Computed values

Calculations on Mg_Ti-N_O in anatase TiO₂ with r²SCAN (remark: Mg_Ti–N_O(+5) has rearranged away from the named sites; Mg_Ti–N_O(+5) may not be converged; the host may rearrange around N_O(+7); N_O(+7) may not be converged) yield a pair binding energy (positive = bound) for Mg_Ti′′ + N_O••••••• -> (Mg_Ti-N_O)••••• of 2.65 eV.
Calculations on Ar migration by the interstitial mechanism in Y3Al5O12 (space group Ia-3d) (garnet, charge 0) with HSE (remark: In r2SCAN a form with the displaced host atom further from the guest, or the host further rearranged, lies up to 0.5 eV below the lowest compact form) yield a barrier to long-range migration in three dimensions of 0.45 eV.